Zn₃SiS₂F₆ (space group P3̄m1); DD-r2SCANH; calculated energy gap: 6.1 eV